Computed values

r2SCAN predicts that I_Se in ordered ZnSe0.25S0.75 (#215) (an ordered alloy) has a QTAIM charge of the I atom with the defect in the +1 charge state of -0.40 e.